Crystal & Functional & Ti-Cl distance in the transition state (breaking bond) [Å] & Magnitude of the transition state's imaginary frequency (rigid slab) [cm-1] & Net Bader charge on the adsorbate in the transition state [e] & Zero-point correction to the forward barrier [eV] \\
\hline
reaction TiCl* → Ti* + Cl* on Si-terminated C54-TiSi2(111) & rev-vdW-DF2 & 3.52 & 105 & 0.35 & -0.01 \\